DFT results

r²SCAN with half a core hole run on amorphous Ga-Zn oxide (Ga:Zn = 2:1), O atom (neighbours Ga at 1.86 Å (which has 5 O), Ga at 1.90 Å (5 O), Zn at 2.00 Å (5 O)), defect-free, quenched sample 1, 1 eV broadening, energy scale calibrated to ZnO's measured peak (remark: not checked against measurements; a learned potential made the glass) finished: oxygen K-edge photoabsorption cross section at peak 1 of 2 = 1.16 Mb, cross section at the 2nd of 2 maxima in the O K-edge NEXAFS = 1.03 Mb
DD-PBE0 on HSE06 geometries run on wurtzite AlN in P63mc, Si on Al's site next to Zr on Al's site, charge +1, spin 1/2, about C1 symmetry finished: sum of Al atomic spin populations = 0.15 electrons, sum of N atomic spin populations = 0.23 electrons, sum of Si atomic spin populations = 0.01 electrons, sum of Zr atomic spin populations = 0.61 electrons
HSE06 on r²SCAN+rVV10 geometries run on polar o-HfO₂ co-doped on the cation sublattice with Al (6.25%) and Ta (6.25%), film orientation (001), biaxial strain -2%, one Hf₂₈Al₂Ta₂O₆₄ SQS, switching path: uniform, via Pbcm, oxygen through the cation planes (remark: not checked against measurements) finished: switching barrier E_b = 163.6 meV per formula unit
DD-r²SCAN run on 4H-silicon carbide, S_C-Cᵢ, hexagonal C site, spin moment 0 μB in charge state 0 and 1 μB in charge state -1 (remark: it has rearranged away from the named sites; from an extrapolated curve; such values missed their lab check) finished: reorganisation energy λ for q = -1, starting at the q = 0 equilibrium geometry = 0.50 eV, Huang–Rhys S of the final charge state -1 after a vertical transition at the geometry of charge state 0 = 8.2